First-principles data

With HSE06, we obtain for tetragonal ZrPd2Cu in I4/mmm, no. 139 a lowest ω_opt(Γ) (< 0 if imaginary) of 135.6 1/cm. Calculations on monoclinic Mg2AgZn2Hg in C2/m, no. 12 with BEEF-vdW yield a volume of 20 A^3/atom.